Task: estimate the PBEsol result for the (101̄0) face of VMoSi (space group P6̄2m) (5.7 Å slab).
Answer: density of states within about 0.2 eV of the Fermi energy 0.878 states/eV per atom

Q: What does r²SCAN give for Al substituting for Ni in Ba₃NiO₄ (space group R3̄c) (1-in-4 replacement)?
A: The net spin magnetisation per cell is 5 μB and the maximum local spin moment is 1.309 μB.

Task: estimate the r²SCAN+D3(BJ)-ATM result for a neutral Zr-on-Sc antisite in ScHf₃Zr₂ (space group P6̄2m) (supercell of 48 atoms).
Answer: density of states within about 0.4 eV of the Fermi energy 0.785 states/eV per atom

Q: What does r²SCAN give for the (110) face of CoNiCuAl₃ (space group P4mm) (6.1 Å slab)?
A: The calculated energy band gap is 0.00 eV.

Q: What does r²SCAN give for the (010) face of Li₃TaO₄ (space group C2/m) (7.6 Å slab)?
A: The VBM depth below vacuum is 7.02 eV.

Task: estimate the r²SCAN result for the (112̄0) face of BaNiO₃ (space group P6₃mc) (11.2 Å slab).
Answer: VBM depth below vacuum 5.02 eV

Task: estimate the GFN1-xTB (tight binding) result for ZrS (space group P4/nmm).
Answer: density of states within about 0.4 eV of the Fermi energy 3.295 states/eV per atom

Q: What does PBEsol give for the (101) surface of CuGa2Te4 (space group I-42m) (10.3 Å film)?
A: The density of states within about 0.2 eV of the Fermi energy is 0.552 states/eV per atom.

Q: What does PET-OMAD-S+D3(BJ) (machine-learned potential) give for a sheet of ZrICl (space group C2/m) (2-layer-thick film)?
A: The cleaving energy is 0.55 J/m2.

Task: estimate the r²SCAN result for a neutral vacancy on the Pd sublattice in RaPdO₂ (space group Cmcm) (supercell of 32 atoms).
Answer: mean outward NN displacement Δr around the defect 0.385 Å and maximum host-atom displacement Δr_max 0.430 Å

Experiment gives ZnSe (F-43m) a surface energy of 0.6 J/m² ((110) face, fracture energy, fracture experiments).
Task: estimate the PET-OMat-S+D3(BJ) (machine-learned potential) result for the (100) face of ZnSe (space group Pmmn) (4.0 Å slab).
Answer: γ_surf 0.39 J/m2

Task: estimate the r²SCAN result for the (001) face of TiNb₂Mo₆ (space group P1̄) (15.1 Å slab).
Answer: γ_surf 3.02 J/m2

Q: What does r²SCAN give for HfZr₃Al₂ (space group P3̄m1)?
A: The polycrystalline shear wave velocity is 2.970 km s⁻¹ and the Debye characteristic temperature from elastic data is 360.3 K.

Q: What does r²SCAN+D3(BJ)+SOC give for the (010) face of Pt₅In (space group Cmmm) (17.9 Å slab) (remark: doubtful: it includes the strain energy of another functional's geometry)?
A: The γ_surf is 2.51 J/m2.

Task: estimate the r²SCAN+D3(BJ) result for a neutral Li interstitial in In3Ga5Se6S2 (space group P3m1) (48-atom cell).
Answer: maximum host-atom displacement Δr_max 0.169 Å

Task: estimate the r²SCAN result for Fe substituting for Cu (site 1 of 3) in Ag₅Cu₃ (space group P4mm) (1-in-12 replacement).
Answer: density of states within about 0.4 eV of the Fermi energy 0.328 states/eV per atom, spin polarisation in the vicinity of the Fermi level -15.85 %, net spin magnetisation per cell 3.212 μB and maximum local spin moment 3.150 μB